DFT results

According to AM05, the (10-10) surface of TaTiB2 (space group R-3m) (5.6 Å film) (remark: doubtful: it includes the strain energy of another functional's geometry) has a surface formation energy of 2.63 J/m^2.
According to PBE+D3, a 2D sheet of CdSn₃O₄ (remark: doubtful: a label or description may not fit the structure that was computed) has a near-Fermi-level density of states (DOS, window half-width ≈ 0.4 eV) of 0.001 states/eV per atom.
At the PBE+D3 level, a 2D sheet of beta-PbO (space group Pbcm) (2-layer-thick film) shows a harmonic mean of the directional hole effective masses of 1.710 mₑ.
At the PET-OMAD-S (machine-learned potential) level, the (112̄0) facet of ordered GaP₀.₅Sb₀.₅ (space group R3m) (t_film = 4.1 Å) shows a surface formation energy of 0.48 J/m^2.
At the r2SCAN meta-GGA level, a sheet of Bi2OS2 shows an electron affinity χ of 4.00 eV.
According to r2SCAN meta-GGA, substitutional Ti on the Ga site (Ti_Ga) (site 1 of 3) in ordered Ga₀.₇₅Al₀.₂₅Sb (space group R3m) (on 1 of 12 sublattice sites) (remark: doubtful) has a substitution energy of 0.96 eV.
According to HSE06 hybrid DFT, InGaTe₅ (space group I4̄) (remark: doubtful: it includes the strain energy of another functional's geometry) has a formation energy referenced to the I4/m phases of Ga₂Te₅ and In₂Te₅ of 5.040 meV/atom.
At the DFT (PBEsol) level, NbWS₄ (space group Pmma) shows a calculated E_gap of 0.00 eV.